Simulation summary

Pt3Se2S4 in P3m1 by r2SCAN+rVV10 → bulk modulus 49 GPa
Hf₇Ta₂C₆Te₃ in P6₃/mcm, #193 by r2SCAN → bulk modulus 182 GPa
ReCoOs₂ in Cmcm, #63 by r2SCAN → bulk modulus 390 GPa
CuHg₂InSe₄ in Cm, #8 by r2SCAN+rVV10 → bulk modulus 54 GPa